First-principles data

## monoclinic PdZr$_2$S$_4$ (palladium zirconium sulfide) in Cm, No. 8
r²SCAN results
effective mass of electrons: 0.89 m_e

## orthorhombic ZnFeSiO$_4$ in Cmcm, No. 63
r2SCAN+U results
effective mass of electrons: 0.38 m_e

## tetragonal Cs$_2$CdSnO$_4$ (cesium cadmium tin oxide) in I$\bar{4}$, No. 82
r²SCAN results
effective mass of electrons: 0.38 m_e

## monoclinic Ba$_2$Ag$_5$CmS$_6$ in C2/m, No. 12
r²SCAN results
effective mass of electrons: 0.69 m_e

## triclinic C$_{18}$H$_{15}$BrF$_3$NO in P1, No. 1
r2SCAN+rVV10 results
effective mass of electrons: 2.50 m_e

## monoclinic Ca$_2$(O$_2$)F$_2$ in C2/m, No. 12
r²SCAN results
effective mass of electrons: 1.00 m_e

## Sr2ZrGeS5 in Cmc21
r²SCAN results
effective mass of electrons: 0.76 m_e

## YbBr3 in R-3
r2SCAN+rVV10 results
effective mass of electrons: 9.80 m_e

## MnInBr3 in Pnma
r2SCAN+U+rVV10 results
effective mass of electrons: 0.56 m_e

## HgNF in P21/c
r2SCAN+rVV10 results
effective mass of electrons: 0.74 m_e

## monoclinic Sr$_2$InIO$_6$ in C2/m, No. 12
r²SCAN results
effective mass of electrons: 0.40 m_e

## triclinic C$_4$H$_4$B$_2$N$_{20}$ in P$\bar{1}$, No. 2
r2SCAN+rVV10 results
effective mass of electrons: 7.00 m_e